* pristine Mo(110), Br atom (in Br4Ti; bonded to Ti, and to 3 Mo of the surface; one of 2 alike) of reacted TiBr4 (split into Br2Ti (on Mo) and 2 × Br (on Mo)), surface coverage 0.89 nm⁻²: r2SCAN+rVV10 (remark: other products may be lower) Br–Ti bond length 3.19 Å, shortest adsorbate–surface Br–Mo distance 2.69 Å, d_max(Br–Mo) to the surface 2.72 Å, Δz above the uppermost heavy atom of the adsorbate-free surface 2.1 Å